{"formula": "InSb", "sg": "F-43m", "case": "in shear on (111) along [11-2], other stresses relaxed", "xc": "DFT-r2SCAN", "remark": "this method missed its lab check", "theoretical strength in shear τ_th (first local maximum of the Cauchy stress) [GPa]": 2.77, "theoretical strength as a fraction of the shear modulus (τ_th/μ)": 0.155}